First-principles data

Formula  Method  Closest Al(ads)–Rh(surf) contact [angstrom]  d_min(Al_ads-Al_surf) [angstrom]  Closest F(ads)–Al(surf) contact [angstrom]  Closest H(ads)–Rh(surf) contact [angstrom]  Al–F bond length in the adsorbate [angstrom]  Maximum Al–H bond distance in the adsorbate [angstrom]
AlH3F on the Al/Rh-terminated (110) surface of RhAl  rev-vdW-DF2  2.55  2.78  1.91  1.65  1.82  1.96